Simulation summary

Formula  Method  Remark  log10 k_des(200 °C) in s⁻¹  log10 k_des(300 °C) in s⁻¹  log10 k_des(400 °C) in s⁻¹
H2O on W(110)  detailed balance with unit sticking on optB88-vdW//rev-vdW-DF2  the same calculation in rev-vdW-DF2 missed its lab check on binding energies  8.2  9.4  10.1